Computed values

6H-AsGa was studied in DEVSIM, from AMSET on HSE06's bands, where its on-state drain current per unit width of the n-channel device equals 1484 μA/μm.